Computed values

clean α-Al2O3(0001) surface, surface O atom (bonded to 5 Al; 2.2 Å below the adsorbate-free surface's top heavy atom; one of 3 alike) beside the adsorbed product of the step SiMe3(NMe2) → SiMe3* + NMe2*, coverage 0.73 per nm²
functional: r²SCAN+rVV10
remark: the product may have lower forms
d_min(O–Al): 1.88 Å
max. O-Al bond distance: 2.19 Å